Computed values

Task: estimate the GGA-PBEsol result for tetragonal Co4Ga3Pb (P4/mmm).
Answer: D(E) averaged from about 0.2 eV below to about 0.2 eV above EF 0.618 states/eV per atom, spin polarization near EF -1.21 %, maximum local spin moment 0.555 μB and orbital moment of the most magnetic element 0.024 μB

Task: estimate the r²SCAN result for monoclinic Co3PdTe8 (C2/m) (-1.6% strain applied along the [010] axis).
Answer: longest center-to-vertex distance in the Co coordination polyhedron 2.573 angstrom and average transverse strain 0.604 %

Task: estimate the SevenNet-l3i5 (machine-learned potential) result for hcp aluminium (under +5.4% shear between [0001] and [11-20]).
Answer: strain energy 1.970 meV per atom and shear stress 0.677 GPa

Task: estimate the HSE result for tetragonal MgCdTe2 (P-4m2).
Answer: B0 38 GPa